tetragonal VRbSe$_2$ (I$\bar{4}$m2, #119) by OFR2 → magnetization M 0.50 μ_B/atom
rhombohedral WTl$_6$O$_{12}$ (R$\bar{3}$, #148), at the lattice parameters of Sc$_6$WO$_{12}$ by r2SCAN (remark: doubtful) → static dielectric constant κ 26.1
tetragonal Al$_4$NP$_2$Sb (P$\bar{4}$m2, #115), (110)-plane biaxial strain: -1.6% by r2SCAN → E$_{strain}$ 4.946 meV atom⁻¹, average of the two in-plane principal stresses (tension taken as positive) -2.644 GPa
trigonal Pt$_2$TiLaGe$_2$ (P$\bar{3}$m1, #164), at the lattice parameters of LaScPt$_2$Ge$_2$ by HSE06 → density of states within about 0.2 eV of the Fermi energy 0.450 states/eV per atom